When Pb₃PtSe₃Te (#123) is calculated with DFT-PBEsol, the DOS near E_F (about ±0.2 eV) is 0.336 states/eV per atom. We ran DFT-PBEsol on BiGaIn₂P₂ (#156) ((0001) plane strained biaxially by -0.5%) and found that its DOS near E_F (about ±0.2 eV) is 0.046 states/eV per atom, its strain energy E_s is 0.558 meV per atom and its average in-plane stress (tensile positive) is -0.610 GPa. When B2 AgZn (uniaxial strain ∥ [111]: +1%) is calculated with WC, the DOS near E_F (about ±0.2 eV) is 0.251 states/eV per atom and the mean magnitude of the group velocity on the Fermi surface is 14.01 10⁵ m/s. When C₃Pt₂Si₃Sn₂ (#156) (lattice fixed to that of Ge₂Si₃C₃Sn₂) is calculated with DFT-r2SCAN, the DOS near E_F (about ±0.2 eV) is 0.330 states/eV per atom. We ran DFT-PBE on a 2D sheet of MoReS₄ and found that its DOS near E_F (about ±0.2 eV) is 0.547 states/eV per atom. We ran DFT-r2SCAN on Hf₃Pd (#194) (pressurized to 5 GPa) and found that its DOS near E_F (about ±0.2 eV) is 0.984 states/eV per atom. When Ni₂RuSi (#225) is calculated with LAK, the DOS near E_F (about ±0.2 eV) is 0.948 states/eV per atom and the mean magnitude of the group velocity on the Fermi surface is 1.995 10⁵ m/s. We ran DFT-PBEsol on ordered WTiSi₁.₅Ge₀.₅ (#25) (under biaxial strain of +2% in the (010) plane, other dimensions fixed) and found that its DOS near E_F (about ±0.2 eV) is 0.443 states/eV per atom, its strain energy E_s is 12.87 meV per atom and its average in-plane stress (tensile positive) is 6.851 GPa. As measured, Fe0.5Ni0.5 (alloy, Fm-3m) has an ordered moment of 2.54 μB (single crystal, for Fe, 300 K, disordered, neutron scattering). We ran DFT-PBEsol on L10 FeNi and found that its DOS near E_F (about ±0.2 eV) is 0.645 states/eV per atom, its mean magnitude of the group velocity on the Fermi surface is 4.546 10⁵ m/s, its spin polarisation near the Fermi level is -31.02 % and its maximum local spin moment is 2.534 μB. When Al₂Cu₃Ni₃ (#166) is calculated with DFT-PBE, the DOS near E_F (about ±0.2 eV) is 0.522 states/eV per atom. When NaSb (P63/mmc) (started as wurtzite) is calculated with r2SCAN+D4, the DOS near E_F (about ±0.2 eV) is 0.724 states/eV per atom. When C₂N₂NbW₃ (#25) (under biaxial strain of +2% in the (001) plane, other dimensions fixed) is calculated with DFT-PBEsol, the DOS near E_F (about ±0.2 eV) is 0.245 states/eV per atom, the strain energy E_s is 24.04 meV per atom and the average in-plane stress (tensile positive) is 17.98 GPa. We ran DFT-PBE on Cu₂IrNi (#99) and found that its DOS near E_F (about ±0.2 eV) is 1.043 states/eV per atom and its mean magnitude of the group velocity on the Fermi surface is 2.780 10⁵ m/s. We ran DFT-PBE on Al₂NiRh (#123) (under biaxial strain of -3.6% in the (001) plane, other dimensions fixed) and found that its DOS near E_F (about ±0.2 eV) is 0.359 states/eV per atom and its mean magnitude of the group velocity on the Fermi surface is 5.383 10⁵ m/s. When CNNbTa (#156) (uniaxial strain ∥ [11̄00]: +0.5%) is calculated with DFT-PBE, the DOS near E_F (about ±0.2 eV) is 0.524 states/eV per atom, the mean magnitude of the group velocity on the Fermi surface is 3.646 10⁵ m/s, the strain energy E_s is 0.370 meV per atom and the σ_uniaxial (tensile > 0) is 2.260 GPa. We ran TPSS on palladium oxide (#216) and found that its DOS near E_F (about ±0.2 eV) is 1.642 states/eV per atom and its mean magnitude of the group velocity on the Fermi surface is 2.979 10⁵ m/s. When CsCl-type MoTa is calculated with DFT-r2SCAN, the DOS near E_F (about ±0.2 eV) is 0.645 states/eV per atom and the mean magnitude of the group velocity on the Fermi surface is 7.433 10⁵ m/s. When a 2D sheet of MoS₁₀Ta₄ is calculated with DFT (LDA), the DOS near E_F (about ±0.2 eV) is 0.506 states/eV per atom. We ran DFT-PBEsol on W3Al5 (Pmmm) and found that its DOS near E_F (about ±0.2 eV) is 0.496 states/eV per atom. When RuFe (Pm-3m) is calculated with vdW-DF2, the DOS near E_F (about ±0.2 eV) is 1.511 states/eV per atom, the mean magnitude of the group velocity on the Fermi surface is 3.501 10⁵ m/s, the spin polarisation near the Fermi level is 0.69 % and the maximum local spin moment is 2.640 μB. When CoCuPd (#164) ((0001) plane strained biaxially by +1.5%) is calculated with LAK, the DOS near E_F (about ±0.2 eV) is 0.673 states/eV per atom, the spin polarisation near the Fermi level is -59.27 % and the maximum local spin moment is 2.114 μB. When CoMn (R-3m) (+1.2% shear strain between [11-20] and [0001]) is calculated with revPBE, the DOS near E_F (about ±0.2 eV) is 1.534 states/eV per atom, the mean magnitude of the group velocity on the Fermi surface is 3.017 10⁵ m/s, the spin polarisation near the Fermi level is 5.63 %, the maximum local spin moment is 0.624 μB, the strain energy E_s is 1.039 meV per atom and the shear stress is 1.653 GPa. We ran DFT-PBE on AlC₂Hf (#166) ((0001) plane strained biaxially by +1%) and found that its DOS near E_F (about ±0.2 eV) is 0.532 states/eV per atom, its mean magnitude of the group velocity on the Fermi surface is 4.555 10⁵ m/s, its strain energy E_s is 2.725 meV per atom and its average in-plane stress (tensile positive) is 3.976 GPa. When MnReSb₄Sr₂ (#119) (lattice fixed to that of Sr₂MnReBi₄) is calculated with DFT-PBE, the DOS near E_F (about ±0.2 eV) is 0.528 states/eV per atom, the spin polarisation near the Fermi level is -20.49 % and the maximum local spin moment is 3.326 μB. When copper disulfide (#58) is calculated with PBE+D3(BJ), the DOS near E_F (about ±0.2 eV) is 0.422 states/eV per atom and the relative total energy (Pa3̄ phase taken as zero) is 1.87 meV per atom. When Ti2SiGe (Pmmm) (-1% biaxial strain in the (001) plane) is calculated with DFT (LDA), the DOS near E_F (about ±0.2 eV) is 0.590 states/eV per atom, the strain energy E_s is 1.929 meV per atom and the average in-plane stress (tensile positive) is -2.207 GPa. When thallium monoselenide (#225) is calculated with DFT (LDA), the DOS near E_F (about ±0.2 eV) is 0.488 states/eV per atom and the mean magnitude of the group velocity on the Fermi surface is 8.935 10⁵ m/s. When HgPbSSe (#25) is calculated with DFT-r2SCAN, the DOS near E_F (about ±0.2 eV) is 0.161 states/eV per atom and the mean magnitude of the group velocity on the Fermi surface is 6.740 10⁵ m/s. We ran DFT-r2SCAN on CoFeNi (#107) (under biaxial strain of +2% in the (100) plane, other dimensions fixed) and found that its DOS near E_F (about ±0.2 eV) is 0.778 states/eV per atom, its mean magnitude of the group velocity on the Fermi surface is 3.404 10⁵ m/s, its spin polarisation near the Fermi level is -67.05 % and its maximum local spin moment is 2.944 μB. When CoSi₂Ta (#47) is calculated with DFT-r2SCAN, the DOS near E_F (about ±0.2 eV) is 0.632 states/eV per atom and the mean magnitude of the group velocity on the Fermi surface is 3.403 10⁵ m/s. When CuVSSe (Pmm2) (-0.5% biaxial strain in the (001) plane) is calculated with DFT-PBEsol, the DOS near E_F (about ±0.2 eV) is 0.417 states/eV per atom, the mean magnitude of the group velocity on the Fermi surface is 2.530 10⁵ m/s, the spin polarisation near the Fermi level is 99.73 %, the maximum local spin moment is 1.813 μB, the strain energy E_s is 0.241 meV per atom and the average in-plane stress (tensile positive) is -0.354 GPa. When cadmium germanium phosphide (#160) is calculated with AM05, the DOS near E_F (about ±0.2 eV) is 0.249 states/eV per atom and the mean magnitude of the group velocity on the Fermi surface is 3.661 10⁵ m/s.